r2SCAN meta-GGA gives monoclinic VTiN2 in P2/c a V/N of 9.3 Å³ per atom.